Computed values

crystal & system & method & remark & result \\
\hline
a free-standing (100) film of 3 cation layers cut from monoclinic (P21/c) Hf0.5Zr0.5O2 & Hf and Zr in alternate planes, bare & r²SCAN+rVV10 & not checked against measurements; it may have no barrier to the lower form; only metastable & mean bond length of O bound to 2 cations (at the face with the lower vacuum level) 1.98 Å; mean Bader charge of O bound to 2 cations (at the face with the lower vacuum level) -1.26 e; mean bond length of O bound to 3 cations (at the face with the lower vacuum level) 2.16 Å; mean Bader charge of O bound to 3 cations (at the face with the lower vacuum level) -1.36 e \\
M-phase (P21/c) HfO₂ (101) film with 7 layers of metal ions and vacuum on both sides & nothing adsorbed on either face & r²SCAN+rVV10 & not checked against measurements & mean bond length of O bound to 2 cations (at the surface) 1.98 Å; mean Bader charge of O bound to 2 cations (at the surface) -1.26 e; mean bond length of O bound to 3 cations (at the surface) 2.11 Å; mean Bader charge of O bound to 3 cations (at the surface) -1.32 e; mean bond length of O bound to 4 cations (at the surface) 2.17 Å; mean Bader charge of O bound to 4 cations (at the surface) -1.36 e \\
free-standing (110) slab of polar orthorhombic (Pca21) ZrO₂ with 8 cation layers & bulk P ∥ c, 2×1 cell, adsorbate-free & r²SCAN+rVV10 & not checked against measurements & mean bond length of O bound to 2 cations (at the surface) 2.01 Å; mean Bader charge of O bound to 2 cations (at the surface) -1.26 e; mean bond length of O bound to 3 cations (at the surface) 2.12 Å; mean Bader charge of O bound to 3 cations (at the surface) -1.32 e \\